DFT results

## monoclinic HfO2, fluorine interstitial defect, net magnetization 1 μB (q = 0), 0 μB (q = -1), metastable geometry for q = -1
HSE06 hybrid DFT results
remark: such values missed their lab check
E_rel (q = 0, from the q = -1 geometry): 1.52 eV
Huang–Rhys factor in charge state 0, starting from the geometry of charge state -1: 51
effective phonon energy ħΩ in charge state 0, along the 0/-1 configuration coordinate: 26 meV
E_rel (q = -1, from the q = 0 geometry): 1.89 eV
Huang–Rhys factor in charge state -1, starting from the geometry of charge state 0: 59
effective phonon energy ħΩ in charge state -1, along the 0/-1 configuration coordinate: 29 meV